crystal & symmetry & system & functional & remark & isotropic ¹⁸⁹Os hyperfine coupling a [MHz] \\
\hline
monoclinic ZrO2 & #14 & point defect Os(Zr), charge 0, spin 1, about C1 symmetry, nucleus: Os with 6 O at 1.92 to 2.15 Å, part of the defect and with the most spin & DD-PBE0 on HSE06 geometries & transition-metal guests' couplings missed their lab check; much of the isotropic part may be the PAW potential's error; the PAW potential made test molecules' isotropic parts too large; the orbital term is left out, and may be large; the isotropic part lacks core polarization & -333 \\
wurtzite ZnO & #186 & point defect Os(Zn), charge +1, spin 3/2, about Cs symmetry, nucleus: Os with 5 O at 1.96 to 2.25 Å, part of the defect and with the most spin & DD-PBE0 on HSE06 geometries & transition-metal guests' couplings missed their lab check; the ground state is unsure; much of the isotropic part may be the PAW potential's error; the PAW potential made test molecules' isotropic parts too large; the orbital term is left out, and may be large; the isotropic part lacks core polarization & -2.70 \\
2H-AlN & - & point defect Os(Al), charge -1, spin 1, about C3v symmetry, nucleus: Os with 4 N at 2.11 to 2.17 Å, part of the defect and with the most spin & DD-PBE0 on HSE06 geometries & transition-metal guests' couplings missed their lab check; much of the isotropic part may be the PAW potential's error; the PAW potential made test molecules' isotropic parts too large; the orbital term is left out, and may be large; the isotropic part lacks core polarization & -208 \\